Computed values

Compound, Symmetry, Theory, Remark, E_form [eV/atom]
TaS3, P21/m, PET-OMat-S (machine-learned potential), doubtful: it includes the strain energy of another functional's geometry, -0.76